formula; space group; case; functional; remark; result
Ti2CuAl3; P3m1; -; r2SCAN; -; lowest Γ-point phonon frequency excluding acoustic modes (imaginary reported as negative) 71.22 cm-1
aluminum orthoarsenate (AlAsO4); Cmmm; -; LDA; -; hole effective mass (harmonic mean over directions) 1.240 m₀
ordered In0.2Ga0.4Al0.4Sb; I-4m2; -; PBEsol; doubtful: the gap is so narrow that the bands may be inverted; hole effective mass (harmonic mean over directions) 0.066 m₀
ZrTaAu; P4/nmm; -; r2SCAN+SOC; -; atomic volume 19.2 Å³/atom
HfPtCuSi2; I-4m2; -; PBEsol; -; atomic volume 14.8 Å³/atom
HgAl2Se2Te2; C2; -; GW (G₀W₀@HSE06); -; calculated minimum direct band gap 2.377 eV
LiCa2AgBr6; R3; uniaxially strained by +1.5% along [1-100]; PBEsol; -; lowest Γ-point phonon frequency excluding acoustic modes (imaginary reported as negative) 43.74 cm-1
InAl3BiAs3; Pm; -; PET-MAD-S 1.6 (machine-learned potential); -; "Hill-averaged shear modulus GH 29.93 GPa; VRH Young's modulus 76.52 GPa; isotropic Poisson ratio (VRH) 0.278; polycrystalline P-wave velocity 4.439 km/s; shear sound speed (polycrystalline) 2.460 km/s; θD from elastic constants 273.9 K"
ordered BaAl1.5Ga0.5O4; P1; -; rev-vdW-DF2; doubtful: it includes the strain energy of another functional's geometry; formation energy -3.05 eV per atom
Pd2In2Sn; P-3m1; -; PBEsol+DMFT; -; "long-time d-shell moment in the paramagnet (maximum over sites) 0.017 μ_B; largest instantaneous d-shell magnetic moment 0.678 μ_B; mass enhancement m*/m 1.008"
Ti3In; I4/mmm; +2% uniaxial strain along [001], other dimensions held; r2SCAN; -; lowest Γ-point phonon frequency excluding acoustic modes (imaginary reported as negative) 125.6 cm-1
ordered In0.25Ga0.75P0.5As0.5; P3m1; at 2 gigapascals; HSE06; -; lowest Γ-point phonon frequency excluding acoustic modes (imaginary reported as negative) 48.33 cm-1